Simulation summary

## hydroxylated α-Al2O3(0001), with 15.3 bridging OH per nm², Cl atom (in Cl3Ti; bonded to Ti; accepting an H bond from O; Cl-Ti 2.34 Å) of the adsorbed product of the step O-H* + TiCl4 → O-TiCl3* + HCl, coverage 0.73 per nm²
r2SCAN+rVV10 results
remark: the product may have lower forms
H···A hydrogen-bond length (accepted from O): 2.31 Å
height relative to the topmost heavy atom of the surface before adsorption: 2.6 Å